{"compound": "SrCuBiS3 (010)", "space_group": "P2_1/m", "system": "3.9 Å thick film", "method": "PBEsol+D3(BJ)", "remark": "doubtful: it includes the strain energy of another functional's geometry", "surface formation energy [J/m2]": 0.9}
{"compound": "SrTiO3 (10-11)", "space_group": "R-3", "system": "17.8 Å thick film", "method": "r²SCAN", "surface formation energy [J/m2]": 0.8}